Calculated properties

formula	system	method	remark	base-10 logarithm of the uptake rate on W(110) relative to SiO2 at 150 °C	base-10 logarithm of the uptake rate on W(110) relative to SiO2 at 250 °C	base-10 logarithm of the uptake rate on W(110) relative to SiO2 at 350 °C
bare W(110) vs. a-SiO2 (4.1 OH/nm²)	initial uptake of HfCl4 after the inhibitor p-toluidine (100 Pa; a layer with a one-molecule gap in each cell wherever it stays), precursor at 10 Pa	transition-state theory on optB88-vdW//r2SCAN+rVV10 (no better than guessing on published processes)	r2SCAN+rVV10 missed its lab check on sticking probabilities; first steps on ideal surfaces, not a film's selectivity; one patch of a glass that a learned potential made; the slab has a lower form; this approach missed its lab check on selectivity; uptake on W(110) may be too high	0.0	0.0	0.1